With ωB97M-V/SMD//B3LYP-D4, we obtain for the second intermediate in the aqueous cleavage of the Ge-Ge bond of GeH2(OH)-GeH3 (a cluster model of germanium) by HF (3 further explicit waters, etchant at 1 mol/L, associative path; at this point: with the bond broken and a new group on the center) an intrinsic atomic orbital charge on the central Ge of 1.27 e, an intrinsic atomic orbital charge on the leaving Ge of -0.37 e and a Ge-F Wiberg bond order (new bond) of 0.60. With ωB97M-V/SMD//B3LYP-D4, we obtain for the second intermediate in the aqueous oxidation of the Ge-Si bond of GeH(SiH3)2-SiH3 (a cluster model of SiGe) by HO2⁻ (3 further explicit waters, etchant at 1 mol/L, multistep oxidation; at this point: with the bond broken and nothing in its place) an intrinsic atomic orbital charge on the central Ge of -0.53 e and an intrinsic atomic orbital charge on the leaving Si of 1.01 e.